Q: What does r²SCAN+rVV10 give for the NbRu(101)/RbCaF3(110) interface, fit 4?
A: The shortest interfacial contact distance is 2.05 Å and the dipole-induced potential shift at the interface is 1.37 eV.

Q: What does r²SCAN+rVV10 give for the Pt2Si(100)/hexagonal ZnS(10-10) interface?
A: The shortest interfacial contact distance is 2.44 Å and the dipole-induced potential shift at the interface is 0.144 eV.

Task: estimate the r²SCAN+rVV10 result for the Zr5Ge3(10-10)/YPtSb(110) interface.
Answer: shortest interfacial contact distance 2.71 Å and dipole-induced potential shift at the interface -0.199 eV

Task: estimate the r²SCAN+rVV10 result for the Hf3Al3C5(0001)/FeSe2(010) interface.
Answer: shortest interfacial contact distance 2.37 Å and dipole-induced potential shift at the interface -2.02 eV

Task: estimate the r²SCAN+rVV10 result for the Hf3AlN(001)/ScAlN2(100) [wurtzite (11-20)] interface.
Answer: shortest interfacial contact distance 2.04 Å and dipole-induced potential shift at the interface -0.356 eV

Q: What does r²SCAN+rVV10 give for the Au(110)/Gd2Ti2O7(110) interface?
A: The shortest interfacial contact distance is 2.24 Å and the dipole-induced potential shift at the interface is 1.09 eV.

Q: What does r²SCAN+rVV10 give for P63/mmc Ti2GaC(0001) on P63/mmc MoS2(0001)?
A: The shortest interfacial contact distance is 2.45 Å and the dipole-induced potential shift at the interface is -0.209 eV.

Task: estimate the r²SCAN+rVV10 result for the RhTe(10-11)/hexagonal BN(0001) interface.
Answer: shortest interfacial contact distance 3.49 Å